Crystal & Space group & System & Method & Remark & Result \\
\hline
Al$_{10}$Si$_{2}$O$_{19}$ & Pm & positive charge carriers (holes) & r2SCAN + spin-orbit coupling & The holes are so heavy that they may hop rather than move in bands, which the calculation assumes & 300 K Seebeck coefficient when doped to 1e+18 carriers per cubic centimeter 778 μV K⁻¹; 300 K Seebeck coefficient when doped to 1e+19 carriers per cubic centimeter 579 μV K⁻¹; 300 K Seebeck coefficient when doped to 1e+20 carriers per cubic centimeter 380 μV K⁻¹; 300 K Seebeck coefficient when doped to 1e+21 carriers per cubic centimeter 172 μV K⁻¹ \\
In$_{2}$TeSe$_{2}$ & C2/m & negative charge carriers (e⁻) & HSE06 + spin-orbit coupling & - & 300 K Seebeck coefficient when doped to 1e+18 carriers per cubic centimeter -354 μV K⁻¹; 300 K Seebeck coefficient when doped to 1e+19 carriers per cubic centimeter -198 μV K⁻¹; 300 K Seebeck coefficient when doped to 1e+20 carriers per cubic centimeter -89 μV K⁻¹; 300 K Seebeck coefficient when doped to 1e+21 carriers per cubic centimeter -39 μV K⁻¹ \\
BaAl$_{2}$GeS$_{6}$ & P1 & negative charge carriers (e⁻) & HSE06 + spin-orbit coupling & - & 300 K Seebeck coefficient when doped to 1e+18 carriers per cubic centimeter -618 μV K⁻¹; 300 K Seebeck coefficient when doped to 1e+19 carriers per cubic centimeter -422 μV K⁻¹; 300 K Seebeck coefficient when doped to 1e+20 carriers per cubic centimeter -237 μV K⁻¹; 300 K Seebeck coefficient when doped to 1e+21 carriers per cubic centimeter -78 μV K⁻¹ \\
pyrochlore AgSbO$_{3}$ & - & positive charge carriers (holes) & r2SCAN + spin-orbit coupling & The undoped crystal's own electrons and holes change the coefficient by 10 μV/K or more up to 10¹⁸ per cm³ at 600 K and up to 10¹⁹ at 900 K, and the second set's often at heavier doping and lower temperature too. Those values, of which some even have their sign reversed, hang on the gap, and on giving electrons and holes the same relaxation time. r2SCAN usually makes a gap too narrow. HSE06 gives these bands a gap of 2.00 eV; The holes are so heavy that they may hop rather than move in bands, which the calculation assumes & 300 K Seebeck coefficient when doped to 1e+18 carriers per cubic centimeter 743 μV K⁻¹; 300 K Seebeck coefficient when doped to 1e+19 carriers per cubic centimeter 545 μV K⁻¹; 300 K Seebeck coefficient when doped to 1e+20 carriers per cubic centimeter 353 μV K⁻¹; 300 K Seebeck coefficient when doped to 1e+21 carriers per cubic centimeter 196 μV K⁻¹ \\
gamma-PdCl$_{2}$ & P2$_{1}$/c & negative charge carriers (e⁻) & r2SCAN + spin-orbit coupling & The undoped crystal's own electrons and holes change the coefficient by 10 μV/K or more up to 10¹⁹ per cm³ at 900 K, and the second set's often at heavier doping and lower temperature too. Those values hang on the gap, and on giving electrons and holes the same relaxation time. r2SCAN usually makes a gap too narrow. HSE06 gives these bands a gap of 2.08 eV & 300 K Seebeck coefficient when doped to 1e+18 carriers per cubic centimeter -516 μV K⁻¹; 300 K Seebeck coefficient when doped to 1e+19 carriers per cubic centimeter -320 μV K⁻¹; 300 K Seebeck coefficient when doped to 1e+20 carriers per cubic centimeter -143 μV K⁻¹; 300 K Seebeck coefficient when doped to 1e+21 carriers per cubic centimeter -45 μV K⁻¹ \\
CsYZnSe3 & Cmcm & holes & r2SCAN + spin-orbit coupling & - & 300 K Seebeck coefficient when doped to 1e+18 carriers per cubic centimeter 489 μV K⁻¹; 300 K Seebeck coefficient when doped to 1e+19 carriers per cubic centimeter 296 μV K⁻¹; 300 K Seebeck coefficient when doped to 1e+20 carriers per cubic centimeter 133 μV K⁻¹; 300 K Seebeck coefficient when doped to 1e+21 carriers per cubic centimeter 32 μV K⁻¹ \\
Sr$_{3}$LaP$_{3}$ (strontium lanthanum phosphide) & P2$_{1}$3 & negative charge carriers (e⁻) & r2SCAN + spin-orbit coupling & - & 300 K Seebeck coefficient when doped to 1e+18 carriers per cubic centimeter -575 μV K⁻¹; 300 K Seebeck coefficient when doped to 1e+19 carriers per cubic centimeter -379 μV K⁻¹; 300 K Seebeck coefficient when doped to 1e+20 carriers per cubic centimeter -197 μV K⁻¹; 300 K Seebeck coefficient when doped to 1e+21 carriers per cubic centimeter -91 μV K⁻¹ \\
4M-YSeF & - & negative charge carriers (e⁻) & r2SCAN + spin-orbit coupling & - & 300 K Seebeck coefficient when doped to 1e+18 carriers per cubic centimeter -595 μV K⁻¹; 300 K Seebeck coefficient when doped to 1e+19 carriers per cubic centimeter -398 μV K⁻¹; 300 K Seebeck coefficient when doped to 1e+20 carriers per cubic centimeter -209 μV K⁻¹; 300 K Seebeck coefficient when doped to 1e+21 carriers per cubic centimeter -55 μV K⁻¹ \\
Sr6GeO8 & Fm-3m & electrons & HSE06 + spin-orbit coupling & - & 300 K Seebeck coefficient when doped to 1e+18 carriers per cubic centimeter -378 μV K⁻¹; 300 K Seebeck coefficient when doped to 1e+19 carriers per cubic centimeter -190 μV K⁻¹; 300 K Seebeck coefficient when doped to 1e+20 carriers per cubic centimeter -57 μV K⁻¹ \\
Li2(BF4)F & I41/amd & electrons & HSE06 + spin-orbit coupling & - & 300 K Seebeck coefficient when doped to 1e+18 carriers per cubic centimeter -449 μV K⁻¹; 300 K Seebeck coefficient when doped to 1e+19 carriers per cubic centimeter -256 μV K⁻¹; 300 K Seebeck coefficient when doped to 1e+20 carriers per cubic centimeter -93 μV K⁻¹; 300 K Seebeck coefficient when doped to 1e+21 carriers per cubic centimeter -22 μV K⁻¹ \\
HfZr$_{2}$Pt$_{4}$Sb$_{4}$ (hafnium zirconium platinum antimonide) & I$\bar{4}$2m & positive charge carriers (holes) & r2SCAN + spin-orbit coupling & The undoped crystal's own electrons and holes change the coefficient by 10 μV/K or more up to 10¹⁸ per cm³ at 900 K, and the second set's often at heavier doping and lower temperature too. Those values hang on the gap, and on giving electrons and holes the same relaxation time. HSE06 gives these bands a gap of 1.15 eV & 300 K Seebeck coefficient when doped to 1e+18 carriers per cubic centimeter 520 μV K⁻¹; 300 K Seebeck coefficient when doped to 1e+19 carriers per cubic centimeter 328 μV K⁻¹; 300 K Seebeck coefficient when doped to 1e+20 carriers per cubic centimeter 169 μV K⁻¹; 300 K Seebeck coefficient when doped to 1e+21 carriers per cubic centimeter 60 μV K⁻¹ \\
antiperovskite Rb3AuO & Pm-3m & holes & r2SCAN + spin-orbit coupling & The undoped crystal's own electrons and holes change the coefficient by 10 μV/K or more up to 10¹⁹ per cm³ at 300 K, up to 10²⁰ at 600 K and up to 10²¹ at 900 K, and the second set's often at heavier doping and lower temperature too. Those values, of which some even have their sign reversed, hang on the gap, and on giving electrons and holes the same relaxation time. r2SCAN usually makes a gap too narrow. HSE06 gives these bands a gap of 0.94 eV & 300 K Seebeck coefficient when doped to 1e+18 carriers per cubic centimeter -88 μV K⁻¹; 300 K Seebeck coefficient when doped to 1e+19 carriers per cubic centimeter 436 μV K⁻¹; 300 K Seebeck coefficient when doped to 1e+20 carriers per cubic centimeter 345 μV K⁻¹; 300 K Seebeck coefficient when doped to 1e+21 carriers per cubic centimeter 167 μV K⁻¹ \\